interstitial H near the interface of HfO$_2$/SiO$_2$ on Si(110), 3.4 Å into the Si from interface 1, the upper (110) face of Si against SiO2, bonded to 2 Si at charge +1, bonded to 1 Si at charge -1 by HSE06 (remark: one site in one model; a metastable level; its depth differs with its charge; this method missed its lab check; includes rebonding) → ε$_{vert}$(-1→0) − E$_V$(Si) 0.34 eV, relaxation energy after the vertical transition from charge -1 to 0 0.48 eV, total mass-weighted displacement, 0/-1 6.1 amu^½ Å